First-principles data

Ti (space group P63/mmc), free-standing 3.01 nm thick (0001) film, 13 atomic layers / r²SCAN (remark: not checked against measurements; magnetic here, unlike the bulk, perhaps spuriously) / excess energy over the bulk crystal (0 K) 0.142 eV/atom / excess energy per nominal surface area (0 K) 1.98 J/m²
amorphous InGaZnO4 surface with OH at an areal density of 6.9 nm⁻², surface O atom (bonded to H and Ga, and to Zn of the adsorbate; donating an H bond to O; level with the adsorbate-free surface's top heavy atom) beside intact adsorbed ZnEt2, θ = 0.43 nm⁻² / r²SCAN on r²SCAN+rVV10 geometries (remark: one small patch, and a learned potential made the glass; the surface is metastable, as it has a lower form) / Bader charge of O (ground state) -1.30 e / Bader charge of O (with the core hole, counting its charge) -0.86 e
AlN, tungsten substitutional on aluminum, charge 0, spin 3/2, about Cs symmetry, nucleus: Al with 4 N at 1.87 to 1.90 Å, 3.1 Å from the atom with the most spin, mean of 2 alike / HSE06 (remark: the ground state is unsure) / quadrupole coupling eQVzz/h of ²⁷Al 3.60 MHz / field-gradient asymmetry η 0.82 / net spin on the atom (in its Voronoi cell) 0.010 electrons / net s spin on the atom (in its PAW sphere) 0.003 electrons / net p spin on the atom (in its PAW sphere) 0.003 electrons / net d spin on the atom (in its PAW sphere) 0.002 electrons
ferroelectric orthorhombic HfO2, scandium substitutional on hafnium paired with a tantalum substitutional on hafnium, charge -1, spin 1/2, about C1 symmetry, nucleus: Ta with 7 O at 1.98 to 2.33 Å, part of the defect and with the most spin / r²SCAN on HSE06 geometries (remark: transition-metal guests' couplings missed their lab check; the electron may be partly the host's own; the orbital term is left out, and may be large; the isotropic part lacks core polarization; in a test radical the isotropic part was over 25% off the all-electron value) / axial ¹⁸¹Ta hyperfine coupling b (A∥ = a + 2b) -62.8 MHz
amorphous In-Ga-O with In:Ga = 2:1, O atom (neighbours Ga at 1.90 Å (which has 4 O), In at 2.13 Å (5 O), In at 2.29 Å (6 O); 2.23 Å from the defect) at an O vacancy (charge +1; the missing O was bonded to 2 In and 1 Ga; nearest metals In at 2.0 Å, Ga at 2.0 Å, In at 2.0 Å, In at 3.5 Å and In at 3.9 Å) / LAK on r²SCAN geometries (remark: a learned potential made the glass; the structure isn't a minimum in HSE06; it may ionize in a larger cell; this form is never the stable one in HSE06) / net s spin on the atom (in its PAW sphere) 0.005 electrons / net p spin on the atom (in its PAW sphere) 0.049 electrons
MgO, manganese substitutional on magnesium, charge +1, spin 2, about D4h symmetry, nucleus: O with 5 Mg at 2.08 to 2.10 Å and 1 Mn at 2.16 Å, 2.16 Å from the atom with the most spin, mean of 2 alike / HSE06 / principal ¹⁷O hyperfine value (smallest in size) -10.9 MHz / principal ¹⁷O hyperfine value (middle in size) -10.9 MHz / principal ¹⁷O hyperfine value (largest in size) -18.5 MHz / core-polarization part of the isotropic ¹⁷O hyperfine coupling 2.46 MHz
substitutional Pt on the W site in amorphous W2C, arithmetic mean over sites / r²SCAN (remark: not checked against measurements; a learned potential made the glass; only 1 site gave a value; sites were chosen for an easy hop of the host's atom) / binding energy to a neighbouring W vacancy (positive if they attract) -0.82 eV / barrier to hop into a neighbouring W vacancy 1.12 eV / activation energy of the vacancy hop relative to W's own (barrier difference less binding) 0.92 eV
HfZrO4 (space group No. 65), cobalt substitutional on hafnium, under the most favourable growth conditions for the dopant, Δμ_Co = -1.77 eV and Δμ_Hf = -9.21 eV relative to the elemental phases / r²SCAN with HSE06 band edges (remark: the host itself is unstable; the chemical potentials are unsure; not checked against measurements) / formation energy with Fermi level at valence band top (charge +2) 1.05 eV / formation energy with Fermi level at valence band top (charge +1) 1.72 eV / formation energy with Fermi level at valence band top (charge 0) 2.47 eV / formation energy with Fermi level at valence band top (charge -1) 3.81 eV / formation energy with Fermi level at valence band top (charge -2) 5.89 eV / formation energy with Fermi level at valence band top (charge -3) 10.60 eV
anatase TiO2 (space group No. 141), bromine substitutional on oxygen / DD-RSH-CAM / distance from the Br atom to its nearest neighbour, O (charge +5) 1.93 Å / displacement of the Br atom from the lattice site (charge +5) 2.72 Å
ZnO, ruthenium substitutional on zinc / r²SCAN with HSE06 band edges (remark: less sure for a partly filled d or f shell; an unsure finite-size correction; the host's gap may be too narrow) / transition level above valence band (+3/+2) 0.49 eV / transition level below conduction band (+3/+2) 2.05 eV
defect complex of C_O and H near the interface of amorphous HfO2 on amorphous InGa3Zn2O8, 1.9 Å into the a-InGa3Zn2O8 from interface 1 / HSE06 (remark: one site in one model; the passivant doesn't stay bonded at the defect; its depth differs with its charge) / net spin moment (charge state +5) 0.00 μB
the reaction CF2C(O)CHC(CF3)O* → CF2C(O)CC(CF3)O* + H* on Al/Cu-terminated η2-CuAl(001) (axes b < c < a) / harmonic transition-state theory on RPBE//rev-vdW-DF2 / log10 of the forward rate constant in s⁻¹ (200 °C) -3.8 / log10 of the forward rate constant in s⁻¹ (300 °C) -0.8 / log10 of the forward rate constant in s⁻¹ (400 °C) 1.4 / log10 of the backward rate constant in s⁻¹ (300 °C, per site at unit coverages) 5.4
interstitial H in amorphous In-Ga-Zn oxide (In:Ga:Zn = 1:2:1), mean over sites / DD-PBE0 + transition-state theory with r²SCAN prefactors (remark: a learned potential made the glass; not checked against measurements; in r2SCAN it would probably ionise first at some sites) / log10 of the lowest-barrier hop's rate per second (charge -1, H moves among the metals, at 100 °C) 1.5
bond scission HCHO(a) → HCO(a) + H(a) on Ru(0001) with an ethylbenzene adlayer of 1.3 molecules/nm², 1.59 nm² cell, PhEt: ethylbenzene / r²SCAN+rVV10//rev-vdW-DF2 (remark: the same calculation in rev-vdW-DF2 missed its lab check on clean surfaces' barriers; any barrier to entering the layer is left out) / energy of the transition state relative to the gas-phase reactant -1.55 eV
amorphous In-Ga oxide (In:Ga = 1:5), O atom (bonded to 3 Ga; 2.70 Å from the defect) at an O vacancy holding one H (charge +1; as H on metal; the missing O was bonded to 3 Ga; nearest metals Ga at 1.8 Å, Ga at 1.9 Å, Ga at 2.2 Å, Ga at 3.6 Å and Ga at 3.8 Å) / r²SCAN (remark: not checked against measurements; a learned potential made the glass; without the cell's charged background, about 0.2 eV higher per unit of positive charge; with the core hole its sign may differ) / initial-state O 1s binding-energy shift (relative to its element's mean in the defect-free film) 0.49 eV / initial-state O 1s binding-energy shift (relative to the same atom without the defect) 0.52 eV
bixbyite In2O3 (space group Ia-3), Mo on In's site next to N on O's site, charge +1, spin 1/2, on the In site with 6 O at a mean 2.19 Å, about C1 symmetry, nucleus: Mo with 1 N at 1.76 Å and 5 O at 1.99 to 2.21 Å, part of the defect and with the most spin / DD-PBE0 on HSE06 geometries / net spin on the atom (in its Voronoi cell) 0.875 electrons